Crystal; Symmetry; Case; Method; Remark; Lowest principal value of the force dipole tensor at defect charge q = -1, Fermi level at the top of the valence band (positive when it dilates the crystal) [eV]; Intermediate principal component of the defect elastic dipole in charge state -1, Fermi energy at the valence-band maximum, positive for a defect that expands the host [eV]; Largest principal value of the elastic dipole tensor in charge state -1 with the Fermi level at the VBM (positive for lattice expansion) [eV]
monoclinic zirconium dioxide; P21/c; Ru replacing Zr (Ru_{Zr}), ground-state configuration in each charge state; HSE06; "the supercell may bias an open shell's anisotropy; not checked against measurements"; -6.6; -2.6; 2.7
α-quartz SiO2; P3221; Sc on Si's site, in its lowest form at each charge; HSEsol; not checked against measurements; 0.5; 3.7; 9.5